Calculations on Pt replacing one Si atom near the interface of the Si3N4/Si(001) stack after H addition (distance from interface 1 into the Si: 3.9 Å) with DFT-r2SCAN (remark: one site in one model; not checked against measurements) yield a binding energy Eb (> 0 if bound) with respect to the H interstitial 8.5 Å deep in Si, for EF at the Si VBM of 0.78 eV, a binding energy EB (reference: H interstitial 8.5 Å into the Si, EF = (EC + EV)/2 in Si, positive means bound) of 1.09 eV and a binding energy Eb vs. H_i located 8.5 Å into the Si (EF at the Si CBM, positive = bound) of 1.50 eV.